compound  symmetry  system  theory  remark  result  lab value
tetragonal CsNaCdSe2  I-4m2, No. 119  -  PET-OMAD-S (machine-learned potential)  -  formation energy -0.95 eV/atom  -
InHf4N4  I4/m  -  HISS  -  density of states within about 0.2 eV of the Fermi level 0.302 states/eV per atom  -
cubic MnGa4  Im-3m, No. 229  at 8 GPa  vdW-DF2  -  volume 17.8 Å³/atom  -
IrPtNiSi3  R3m  -  DFT-PBEsol  -  density of states within about 0.2 eV of the Fermi level 0.518 states/eV per atom; shear modulus (Hill average) 28.94 GPa; Young's modulus (Hill average) 81.83 GPa; elastic constant C11 192.5 GPa; elastic constant C12 151.3 GPa; elastic constant C13 126.9 GPa  -
zinc blende CdSe  F-43m, No. 216  +2% strain applied along the [110] axis  DFT-PBEsol  -  energy relative to the unstrained cell 1.495 meV/atom; uniaxial stress, positive in tension 0.860 GPa  -
CoNiGe2  Pmc21  -  DFT (r2SCAN)  -  formation energy -0.19 eV/atom  -
orthorhombic HfZrTa2N4  Pmm2, No. 25  -  AM05  -  volume 10.9 Å³/atom  -
tetragonal Fr2K2OI2  I4/mmm, No. 139  -  DFT (LDA)  doubtful  mean electronic relative permittivity 3.350; long-wavelength refractive index (mean over directions) 1.830  -
orthorhombic Ti2ZnGe3  Amm2, No. 38  biaxially strained by +1% in the (100) plane  PET-OMAD-S (machine-learned potential)  -  energy relative to the unstrained cell 1.656 meV/atom; mean in-plane stress, positive in tension 1.752 GPa  -
cubic CuSi2  Fm-3m, No. 225  -  MACE-MPA-0 (machine-learned potential)  -  lowest optical phonon at the zone centre (negative if imaginary) 167.7 cm⁻¹  -
monoclinic WNb2C3  Cm, No. 8  -  PET-MAD-S 1.6 (machine-learned potential)  -  formation energy -0.33 eV/atom  -
V2MoO8  Cmm2  +2% biaxial strain in the (001) plane, other dimensions held  hybrid DFT (HSE06)  -  calculated band gap 2.11 eV  -
tetragonal Y3Ag2In  P4/mmm, No. 123  -  PET-OMAD-S (machine-learned potential)  -  elastic constant C44 38.28 GPa; Poisson's ratio (Hill average) 0.326; longitudinal speed of sound in a polycrystal 3.784 km/s; transverse speed of sound in a polycrystal 1.922 km/s; elastic Debye temperature 222.8 K  -
chalcopyrite AgInS2  I-42d  -3% biaxial strain in the (001) plane  B3PW91  -  calculated band gap 1.79 eV  unstrained AgInS2 (chalcopyrite, I-42d): band gap 1.9 eV (direct, at unspecified low temperature, electroreflectance)
tetragonal RhSn2  I4/mcm, No. 140  biaxially strained by +2% in the (001) plane, cell otherwise fixed  hybrid DFT (HSE06)  -  density of states within about 0.2 eV of the Fermi level 0.302 states/eV per atom; energy relative to the unstrained cell 14.28 meV/atom; mean in-plane stress, positive in tension 5.549 GPa  -
monoclinic Nb2O5  P2_1/m, No. 11  -  HSE06+D3(BJ)  -  calculated band gap 4.14 eV  Nb2O5 (phase not stated): band gap 3.4 eV (approximate)
tetragonal Ru2Ni2GeSi  P4mm, No. 99  -  DFT-PBEsol  -  net magnetic moment 0.23 μB/atom  -
tetragonal BaAg2Si2  I4/mmm, No. 139  biaxially strained by +2% in the (110) plane  BEEF-vdW  without LO-TO splitting  highest zone-center phonon frequency 346 cm-1  -
CdHgZn2Te4  P-4m2  -  M11-L  -  hole mass (harmonic mean over directions) 0.322 m_e  -
CaIn2SnO6  R3  at 12 GPa  DFT (r2SCAN)  without LO-TO splitting  highest zone-center phonon frequency 677 cm-1  -
1T-PdSe2  P-3m1  -  PBEsol+DMFT  -  largest lasting moment of a d shell in the paramagnet 0.039 μB; largest instantaneous moment of a d shell 0.959 μB; mass enhancement of the quasiparticles 1.035  -
monoclinic In2ZnHfN4  Pm, No. 6  -  MACE-MPA-0 (machine-learned potential)  -  volume 14.9 Å³/atom  -
monoclinic SrGa2O4  P2_1, No. 4  -  DFT (LDA)  doubtful: it includes the strain energy of another functional's geometry  formation energy -2.57 eV/atom  -
Cu2Ge3O8  C2/m  -  hybrid DFT (HSE06)  not the ground state; doubtful: two programs disagree under PBEsol  β of the conventional cell 101.3 °  -